Computed values

According to PBEsol, HfNi5 [Cmmm] (+1.5% biaxial strain in the (100) plane) (remark: without LO-TO splitting) has a top zone-centre optical mode of 262 cm⁻¹.